Simulation summary

When orthorhombic FeHf2F11 (Ibam) is calculated with r²SCAN+U, the Vzz(Fe) is 9.38 ×10²¹ V/m², the Fe-site field-gradient asymmetry parameter is 0.42, the Vzz(Hf) is -9.89 ×10²¹ V/m², the Hf-site field-gradient asymmetry parameter is 0.73, the abs(CQ) for Hf is 806 MHz and the maximum hafnium nuclear quadrupole resonance (NQR) frequency is 163 MHz. We ran r2SCAN meta-GGA on monoclinic Nb2Si2O8(SO4) (Cc) and found that its band-gap shift per unit pressure is 28.4 meV/GPa, its calculated volumetric deformation potential of the energy gap is -1.63 eV, its calculated volume deformation potential of the minimum direct band gap is -1.73 eV and its bulk modulus B is 57.3 GPa. When monoclinic V5W5Cr2 (C2/m) is calculated with r2SCAN meta-GGA, the n(V 3d) per atom summed over filled states is 3.9, the centroid of the occupied V 3d PDOS (EF = 0) is -1.60 eV, the n(W 5d) per atom summed over filled states is 5.1, the centroid of the occupied W 5d PDOS (EF = 0) is -2.52 eV, the n(Cr 3d) per atom summed over filled states is 5.2 and the centroid of the occupied Cr 3d PDOS (EF = 0) is -1.61 eV. When Y3PtIn3Ge2 (P-62m) is calculated with r2SCAN meta-GGA, the Vzz(Ge) is -10.9 ×10²¹ V/m², the Ge-site field-gradient asymmetry parameter is 0.00, the abs(CQ) for Ge is 51.8 MHz and the maximum germanium nuclear quadrupole resonance (NQR) frequency is 8.64 MHz.